First-principles data

formula; system; method; remark; result
reaction Ir(cod)* → Ir* + cod* on Ir(111); cod: 1,5-cyclooctadiene; optB88-vdW//rev-vdW-DF2; this method puts whole depositions too far uphill; ΔE of reaction with adsorbates at infinite separation 1.45 eV
pristine Mo(110); ordered monolayer of the amine C8H19N (R-NH2 → RNH2*, R = octyl), coverage 4.09 molecules nm⁻², 2 per surface cell; rev-vdW-DF2; this kind of calculation missed its lab check; film thickness from the topmost atom of the uncoated substrate to the topmost atom of the monolayer, ignoring hydrogen 9.3 Å
OH-terminated amorphous SiO2 (4.1 OH nm⁻²); etch step (*O)3SiF + H2O(g) + H2O(g) → (*O)2SiF(OH) + *OH + H2O(g) (H2O breaking the Si-O back bond, with a second H2O as the proton's relay), 1.45 nm² slab cell, reaction at the Si with starting bonds of 1.58 Å to F and 1.60, 1.61 and 1.63 Å to O, of which the 1.61 Å one is cleaved; rev-vdW-DF2//r2SCAN+rVV10; "r2SCAN+rVV10 missed its lab check on barriers; a higher saddle may lie on the way; one patch of a glass that a learned potential made; one site of one small amorphous model; other bonds change too; the reference surface relaxed to a lower form; the surface is metastable, as it has a lower form"; "intrinsic activation barrier (referenced to the adsorbed reactants) 0.77 eV; transition-state energy relative to the separated reactants -0.40 eV; backward activation energy Ea,b (adsorbed products as reference) 1.42 eV"
wurtzite AlN with compensating vacancies on 2.08% of the cation sites and compensating vacancies on 2.08% of the N sites; stress-free, Al47N47 cell; LDA; -; "ε⊥^S (static, E ⊥ c) 8.21; c-axis static dielectric constant, strain-clamped 10.35"